DFT results

[r2SCAN+rVV10] Ag2PRbSe4 (#23): volume = 26 Å³/atom